First-principles data

Q: What does HSE06 give for orthorhombic BeSeTeZn (space group Ima2)?
A: The ΔE relative to the Pmm2 configuration is 2.480 meV/atom and the hole effective mass m_h* harmonically averaged over directions is 0.305 m_0.

Task: estimate the Stillinger-Weber (force field) result for orthorhombic HgSe4Zn3 (space group Fmm2) (Aem2 ordering).
Answer: ΔE relative to the Pmm2 configuration -1.247 meV/atom

Task: estimate the vdW-DF2 result for monoclinic Hg2MgSeTe3Zn (space group Pm) (remark: doubtful: it includes the strain energy of another functional's geometry).
Answer: ΔE relative to the Pmm2 configuration -2.946 meV/atom

Task: estimate the PBEsol result for hexagonal Mo3S8V (space group P63/mmc) (remark: doubtful: it includes the strain energy of another functional's geometry).
Answer: ΔE relative to the Pmm2 configuration 2.483 meV/atom